HSE06 ΔSCF on r2SCAN geometries run on α-alumina (space group R-3c), Be_Al center, charge -1, atom: O with 1 Be at 1.63 Å and 3 Al at 1.85 to 1.97 Å, 1.6 Å from the defect (remark: such values missed their lab check) finished: E_B(O 1s) − E_B(O 1s, perfect crystal) = -0.33 eV
HSE06+D3(BJ)//r2SCAN+rVV10 run on lone Fe adatom on H/Si(111) with every first-layer Si atom bearing one H (remark: the same calculation in r2SCAN+rVV10 missed its lab check on metal adatoms; the adatom is metastable, as it's lower once it enters or rearranges the surface; it lies within the top layers, so is no ordinary adatom) finished: E_ad, free-atom reference (negative for exothermic adsorption) = -1.408 eV
r2SCAN run on In-Ga-Zn oxide (amorphous, 4:2:3 metal atomic ratio), Ga atom (bonded to 5 O at 1.87 to 1.99 Å), non-defective cell, melt-quench realization 6 (remark: such values missed their lab check; a learned potential made the glass) finished: NQCC C_Q for Ga-71 = 14.3 MHz, electric field gradient asymmetry parameter = 0.70
rev-vdW-DF2 run on W(110) slab with a SiCl adsorbate layer, cell cross-section 1.14 nm^2 finished: average formation energy per adsorbate at a coverage of 0.9 nm⁻², relative to gas-phase SiH4, HCl and H2 = -2.58 eV, average formation energy per adsorbate at a coverage of 3.5 nm⁻², relative to gas-phase SiH4, HCl and H2 = -2.66 eV, average formation energy per adsorbate at a coverage of 5.3 nm⁻², relative to gas-phase SiH4, HCl and H2 = -2.60 eV, average formation energy per adsorbate at a coverage of 7.0 nm⁻², relative to gas-phase SiH4, HCl and H2 = -2.56 eV, average formation energy per adsorbate at a coverage of 8.8 nm⁻², relative to gas-phase SiH4, HCl and H2 = -2.38 eV, average formation energy per adsorbate at a coverage of 10.5 nm⁻², relative to gas-phase SiH4, HCl and H2 = -2.23 eV
r2SCAN+rVV10 run on B-doped wurtzite Ga0.75Sc0.25N with B on 12.5% of cation sites, fully relaxed, single Ga30Sc12B6N48 SQS finished: mean BEC of Ga perpendicular to c = 2.70 e, mean Z*_∥(Ga), parallel to c = 2.79 e, mean BEC of B perpendicular to c = 2.27 e, mean Z*_∥(B), parallel to c = 2.69 e, mean BEC of Sc perpendicular to c = 3.17 e, mean Z*_∥(Sc), parallel to c = 3.43 e
harmonic transition-state theory on rev-vdW-DF2 run on CH3C(C)O* → CH3CC* + O* on Ru/Si-terminated RuSi(110) with the CsCl structure (remark: this method missed its lab check on barriers; the barrier may be far too high, as the path may not begin at the reactant's lowest pose) finished: log10 of the forward rate constant in s⁻¹ at 200 °C = 5.3, log10 of the forward rate constant in s⁻¹ at 300 °C = 6.7, log10 of the forward rate constant in s⁻¹ at 400 °C = 7.7, log10 of the reverse reaction rate per site in s⁻¹ at unit coverages and 300 °C = 5.6
RPBE on r2SCAN+rVV10 geometries run on polar tetragonal (P4mm) BaTiO3(001) slab between the (001) faces of two short-circuited vanadium electrodes, 17 cation planes thick, ending in BaO, bcc V strained to fit the film, abrupt single-domain model, polarity named as it started (remark: the same calculation in HSE06 missed its lab check; the electrode is strained by up to 5.9%; the film lost most of its polarization as it relaxed; carriers spilled into the film in r2SCAN+rVV10, so barriers and fields reflect a pinned band edge, not the interface; rough, as the potential in the film isn't linear) finished: φ_Bn at the interface where P points from the electrode into the film = -0.44 eV, Φ_n (P pointing toward the interface) = -0.46 eV, hole injection barrier at the electrode from which the polarization points away = 2.28 eV, hole Schottky barrier height with polarization pointing toward the interface = 2.30 eV
transition-state theory on HSE06-D3(BJ)//r2SCAN+rVV10 run on dried amorphous SiO2, with strained, exposed Si and 1.4 free OH per nm², reaction O-H* + PCl3 → O-PCl2* + HCl, 1.45 nm² cell, gas at 10 Pa (remark: r2SCAN+rVV10 missed its lab check on sticking probabilities; one patch of a glass that a learned potential made; the slab has a lower form; with estimated vibrations) finished: log10 of the net turnover frequency in s⁻¹ at 150 °C, neglecting competing reactions = -10.7, log10 of the net turnover frequency in s⁻¹ at 250 °C, neglecting competing reactions = -8.8, log10 of the net turnover frequency in s⁻¹ at 350 °C, neglecting competing reactions = -7.5, log10 of the net turnover frequency in s⁻¹ at 450 °C, neglecting competing reactions = -6.5
HSE06 run on InGaZnO4 (IGZO) (space group P2/m), F_O–F_i, Ga and Zn ordered in rows, charge +2, spin 1, on the O site with 2 Ga and 2 Zn at a mean 1.99 Å, about C1 symmetry, nucleus: F with 1 Ga at 1.84 Å, part of the defect, 5.86 Å from the atom with the most spin (remark: the defect's images may have set the spin's place; in a test radical the isotropic part was over 25% off the all-electron value) finished: a_iso(¹⁹F) = -0.59 MHz, ¹⁹F dipolar hyperfine coupling T (A∥ = A_iso + 2T) = -0.68 MHz
HSE06 on r2SCAN geometries (VASP) run on GaAs (space group F-43m), Sc on Ga's site at the antiphase boundary on (110), after sliding sideways from the ideal structure, charge 0 (remark: not checked against measurements; the reference site may not be converged) finished: segregation energy at the site closest to the fault plane (negative = bound) = 0.769 eV, E_seg at the most stable site near the fault, negative for binding = -0.100 eV
ωB97M-V//ωB97X-D3(BJ) run on electron-attachment-induced ligand dissociation of gaseous MoO2Cl2(py) into MoO2Cl2⁻ and py, py: pyridine (remark: not checked against measurements) finished: 0 K thermochemical threshold energy = -2.01 eV
LAK on r2SCAN geometries run on P6_3mc ZnO with a substitutional Ga_Zn concentration of 5.9×10²⁰ cm⁻³ (1.39% of Zn sites), non-SOC calculation, ordered array of neutral impurities, host at its undoped r2SCAN lattice constants (remark: not checked against measurements) finished: theoretical forbidden energy gap of the dopant-free host = 1.463 eV
r2SCAN+rVV10 run on polar orthorhombic (Pca21) Hf0.5Zr0.5O2, (011) film at +1% biaxial strain, one quasi-random Hf16Zr16O64 cell (remark: not checked against measurements) finished: lattice parameter a = 5.303 angstrom, unit-cell dimension along the b axis = 5.042 angstrom, c-axis length = 5.072 angstrom
HISS + transition-state theory with a kT/h prefactor run on an As dangling bond (backed by one As, one Ga and one In) near the interface of Al2O3 on As-terminated In0.5Ga0.5As(001), 1.4 Å into the In0.5Ga0.5As from interface 2, the lower As-terminated (001) face of In0.5Ga0.5As against Al2O3, total charge 0, reaction: As-H → bare As + H in a nearby bond (remark: one path at one site in one model; the bonds that change differ from those named; not checked against measurements) finished: decadic logarithm of the ZPVE-corrected rate constant of the reverse reaction in s⁻¹ at 125 °C = -7.3, decadic logarithm of the ZPVE-corrected rate constant of the reverse reaction in s⁻¹ at 400 °C = 1.2
HSE06-D3//r2SCAN+rVV10 run on NH3 adsorbed on fluorinated anatase TiO2(001), with 4.7 terminal F per nm², 0.78 intact molecules per nm² (remark: not checked against measurements; the real surface's reconstruction is left out) finished: ΔE_ads (negative means binding) = -1.16 eV
r2SCAN-D4/SMD//B3LYP-D4 run on the aqueous oxidation of the Si-H bond of Si(GeH3)2(OH)-H (a cluster model of SiGe) by peracetic acid, 3 further explicit waters, etchant at 1 mol/L, an alternative to the lowest path found, one-step oxidation (remark: this method missed its lab check) finished: overall free-energy barrier ΔG‡ (25 °C, largest climb from the reactants or any earlier minimum) = 62.0 kJ/mol